{"compound": "N3SmZr2", "space_group": "C2/m, #12", "method": "RPBE", "adsorption energy of H by RPBE [eV]": -0.32}
{"compound": "Fe2Si2Zr", "space_group": "I4/mmm, #139", "method": "DFT (r2SCAN)", "net moment [μB per atom]": 1.01}
{"compound": "YPtSb (yttrium platinum antimonide)", "space_group": "F-43m, #216", "system": "(100) surface plane", "method": "DFT (r2SCAN)", "remark": "may be polar", "surface energy [J/m²]": 1.27}
{"compound": "GaHf6N3", "space_group": "P21/m, #11", "method": "DFT (r2SCAN)", "shear modulus [GPa]": 98, "Young's modulus [GPa]": 247}
{"compound": "As16Co7IrO48", "space_group": "C2/m, #12", "method": "r2SCAN+U", "bulk modulus [GPa]": 170}
{"compound": "C2Re3Tc", "space_group": "P63/mmc, #194", "method": "DFT (r2SCAN)", "energy of formation [eV per atom]": -0.09}
{"compound": "TiO2 (titanium dioxide)", "space_group": "P321, #150", "expt.": "TiO2 (phase not stated): band gap 3.03 eV (0 K, direct)", "method": "DFT-PBEsol", "calculated band gap [eV]": 2.47}
{"compound": "Nb9O", "space_group": "P-3m1, #164", "system": "(03-31) surface plane", "method": "DFT (r2SCAN)", "work function [eV]": 4.42}
{"compound": "MgAu2", "space_group": "I4/mmm", "system": "(112) surface", "method": "DFT (r2SCAN)", "work function [eV]": 4.20}
{"compound": "Cs3Se14Sn4Y15", "space_group": "P-1, #2", "method": "DFT (r2SCAN)", "volume [Å³ per atom]": 28.3}
{"compound": "Li2GdScNb20O32", "space_group": "P1", "method": "hybrid DFT (HSE06)", "calculated band gap [eV]": 1.01}
{"compound": "Mo24Se31", "space_group": "R3, #146", "system": "(02-21) surface plane", "method": "DFT (r2SCAN)", "adsorption energy of whole NH3 in r2SCAN [eV]": -1.37}
{"compound": "F8Mo9O23", "space_group": "Pc, #7", "method": "r2SCAN+U+rVV10", "bulk modulus [GPa]": 40}
{"compound": "B6Co8Ni13Sb2", "space_group": "Fm-3m, #225", "system": "(111) surface plane", "method": "DFT (r2SCAN)", "adsorption energy of whole H2O in r2SCAN [eV]": -0.44}
{"compound": "BaO5Sn2", "space_group": "C2/c, #15", "method": "hybrid DFT (HSE06)", "calculated least direct gap [eV]": 3.16, "calculated band gap with spin-orbit coupling [eV]": 3.14, "density [g/cm³]": 5.72, "energy above competing phases [meV/atom]": 40}
{"compound": "AlGeTe", "space_group": "R-3m, #166", "method": "r2SCAN+rVV10", "density [g/cm³]": 4.47, "energy above competing phases [meV/atom]": -36, "cohesive energy [eV/atom]": 3.77}
{"compound": "InScSe2", "space_group": "P63/mmc, #194", "method": "r2SCAN+rVV10", "net moment [μB per atom]": 0.00}
{"compound": "AgCd7Mg8Te16", "space_group": "Pm, #6", "system": "(110) surface plane", "method": "DFT (r2SCAN)", "surface energy [J/m²]": 0.29}
{"compound": "cubic barium stannate", "space_group": "Pm-3m, #221", "expt.": "smallest direct gap 3.5 eV (single crystal, onset of direct absorption, approximate, ellipsometry), density 7.24 g/cm³", "method": "B3LYP", "calculated least direct gap [eV]": 2.81, "density [g/cm³]": 6.98, "energy above competing phases [meV/atom]": -9}
{"compound": "ScHfN", "space_group": "R3m", "system": "dilute O solute", "method": "DFT (LDA)", "heat of solution of O on N's site [eV]": -7.22, "heat of solution of O on N's site at saturation [eV]": -0.04, "change of volume by one atom of O on N's site [Å³]": -2.1}
{"compound": "LiMoSe2", "space_group": "P-1, #2", "method": "r2SCAN+rVV10", "volume [Å³ per atom]": 17.6}
{"compound": "Ba23PbMo8O48", "space_group": "P-1", "method": "r2SCANh", "energy of formation [eV per atom]": -2.73}
{"compound": "AlMnTi", "space_group": "Imma, #74", "system": "(103) surface plane", "method": "DFT (r2SCAN)", "surface energy [J/m²]": 1.84}
{"compound": "3C-silicon carbide", "method": "r2SCAN (on a learned potential's structures, which DFT didn't relax again where its forces were small, with any size correction from that potential's own relaxations)", "migration barrier for interstitial Cu along the easiest path [eV]": 1.66}